Simulation summary

An O atom (bonded to 2 Ga and 2 Zn; to 2 Ga and 1 Zn without the defect; 3.40 Å from the defect) at interstitial H (charge +1; as a hydroxyl; nearest metals Zn at 2.5 Å, In at 2.6 Å, Ga at 3.0 Å, In at 3.0 Å and In at 3.2 Å) in InGaZnO$_{4}$ (amorphous) was studied in LAK on r2SCAN geometries (remark: such values missed their lab check; a learned potential made the glass; includes a lasting rearrangement of the glass; the sign means little, as η is near 1), where its NQCC C_Q for ¹⁷O equals -2.32 MHz.